Calculated properties

r2SCAN meta-GGA predicts that the Pb₃Ce₄Zr₃O₂₀(051) surface in Pmm2, orthorhombic has an E_surf of 0.93 J m-2. r2SCAN meta-GGA gives K4PbGe3 in I-4 a formation energy per atom of -0.29 eV per atom. r2SCAN meta-GGA gives the (110) surface of WGe2 in I4/mmm a WF of 4.31 eV. r2SCAN meta-GGA predicts that Sc₄Nb₅C₄N₅ in P3̄m1, trigonal has a net magnetization of 0.00 μB/atom. strained cells' levels (r2SCAN, without spin-orbit coupling) gives KHf2SbS6 in C2/m (temperature: 600, bands: hse06, carriers: electrons, doping: 21) an electron DP constant of 1.8 eV. HSE06, of the electrons alone, at long wavelengths predicts that CPN₃ in I2₁2₁2₁, orthorhombic has a double refraction of 0.349 and a refractive index n of 1.631. r2SCAN with independent particles and HSE06's gap, at 589 nm predicts that Pb₂HfTiO₆ in R3, rhombohedral has an optical birefringence at λ = 589 nm (provided ħω is below the direct bandgap) of 0.080 and a refractive index n at 589 nm (below the direct band gap) of 2.06. r2SCAN+rVV10 predicts that chalcopyrite InGaP₂ has a D_calc of 4.53 g/cm3, a formation energy ΔE_cp relative to the most competing phases of 10 meV/atom and a cohesion energy of 3.62 eV per atom. r2SCANh predicts that IrTa₃O₉ in P6₃22, hexagonal has an optical dielectric constant of 5.81, a lowest optical phonon frequency at Γ of 58 cm^-1 and a highest Γ-point phonon frequency including LO–TO splitting of 1004 cm^-1. r2SCAN meta-GGA predicts that BiAl2S4 in P4/nnc has a D_calc of 3.74 g/cm3, a formation energy ΔE_cp relative to the most competing phases of -41 meV/atom and a cohesion energy of 4.07 eV per atom. r2SCAN meta-GGA gives AuVS₂ in P6₃/mmc, hexagonal a maximum local magnetic moment of 0.79 Bohr magnetons, a μ_0M of 0.00 T and an energetic preference for ferromagnetism over the lowest-lying alternative ordering of -18 meV per magnetic atom. r2SCAN meta-GGA predicts that a (201) slab of La₂O₂(O₂) in C2/m, monoclinic has an E_surf of 0.83 J m-2. r2SCAN meta-GGA predicts that Sr₂Mg₄InGa₃N₈ in P2/m, monoclinic has a formation energy per atom of -0.76 eV per atom. r2SCAN+rVV10 predicts that Tb₂CoGeO₆ in R3̄, rhombohedral has a volume of 11.0 Å3/atom. HSE06, with r2SCAN's spin-orbit correction predicts that CaHfTeO₆ in P312, trigonal (wavelength: 193, thickness: 2000, diameter: 80, bias: 5, gap: HSE06, bands: semilocal) has a theoretical photodiode band gap of 4.63 eV. r2SCAN+rVV10 predicts that the K₃Mo₂O₇Br(0001) surface in P6₃/mmc, hexagonal has an E_surf of 0.13 J m-2. r2SCAN meta-GGA predicts that Ti4MoN2 in I4/mmm has a volume of 12.5 Å3/atom. r2SCAN's bands fitted to HSE06's (with spin-orbit coupling) gives Cu₄GeO₄ in I4̄m2, tetragonal (temperature: 300, bands: hse06, carriers: holes, doping: 19) a band gap used in the calculation (HSE06 with spin-orbit coupling) of 1.68 eV. r2SCAN meta-GGA predicts that B2 RhAl (spin-orbit: if heavy) has a r2SCAN square-wire resistivity ρ (w = 8 nm, T = 300 K, any SOC correction included) of 36.6 micro-ohm cm and a κ_el(300 K) of 175 W/m·K. r2SCAN meta-GGA predicts that Hf₂TiNb₃O₉N₃ in P2₁, monoclinic (gap: HSE06, wavelength: 589, thickness: 500) has a theoretical E_P at the smallest direct gap of 0.38 eV. r2SCAN+rVV10 predicts that PbBiTeI₃ in P4̄m2, tetragonal has a net magnetization of 0.00 μB/atom. time-dependent r2SCAN predicts that C14 SrMg₂ in P6₃/mmc, hexagonal has an energy of the dominant peak in the electron energy-loss spectrum from time-dependent DFT of 9.9 eV. r2SCAN meta-GGA predicts that ScZrTiB₆ in P6mm, hexagonal has a formation energy per atom of -1.02 eV per atom. r2SCAN+rVV10 gives Be₄P₂S in I4̄m2, tetragonal a G of 78 GPa and an E-modulus of 184 GPa. r2SCAN meta-GGA predicts that Zr₃Nb₃C in Fd3̄m, cubic has a D_calc of 7.34 g/cm3, a formation energy ΔE_cp relative to the most competing phases of 102 meV/atom, a cohesion energy of 6.50 eV per atom and a N(E_F) of 1.30 per eV per atom. r2SCAN meta-GGA predicts that CaAg₅ in F4̄3m, cubic has a r2SCAN resistivity of a square wire of width 8 nm at 300 K of 29.5 micro-ohm cm. r2SCAN meta-GGA predicts that Nb₃As₂Te₂ in R3̄m, rhombohedral has a superconducting gap variation over the Fermi surface (r2SCAN) of 66 %, a clean-limit coherence length (r2SCAN) of 52 nm, an intrinsic London penetration depth calculated with r²SCAN of 105 nm, a λ⟨ω²⟩ (r2SCAN) of 190 meV² and a logarithmic average phonon frequency ω_log in r2SCAN of 11.3 meV. Boltzmann equation in PET-MAD, on a structure that the potential relaxed and DFT didn't gives Ba₃MgTa₂O₉ in P3̄m1, trigonal (temperature: 300) a direction-averaged lattice thermal conductivity at 300 K from the phonon BTE with a machine-learning interatomic potential of 6.34 W/m·K, a κ_L along the highest-κ_L direction (BTE, MLIP, 300 K) of 6.46 W/m·K, a phonon thermal conductivity κ_ph in the direction where it is lowest, from the Boltzmann equation with an ML potential at 300 K of 6.10 W/m·K, a max/min LTC anisotropy at 300 K (MLIP-BTE) of 1.06, a Tr(κ_L)/3 of the isotope-pure crystal at 300 K from the phonon Boltzmann equation with an ML interatomic potential of 6.43 W/m·K and a mode-averaged relative phonon linewidth ⟨Γ/ω⟩ (MLFF + BTE, 300 K) of 1.57 %. r2SCANh predicts that ZnAlON in Pca2₁, orthorhombic has a theoretical energy gap of 3.53 eV. r2SCAN meta-GGA gives RuGe in Pm3̄m, cubic a K_0 of 234 GPa. HSE06 hybrid DFT predicts that InSbSeS2 in R3m has a theoretical energy gap of 1.30 eV. r2SCAN+rVV10 predicts that Li₃PbBi₃ZnCl₁₆ in P4̄, tetragonal has a K_0 of 39 GPa.